Simulation summary

Task: estimate the r²SCAN+rVV10 result for the (0001) surface of trigonal LiTh2Te3 (space group P-3m1, No. 164).
Answer: workfunction 3.10 eV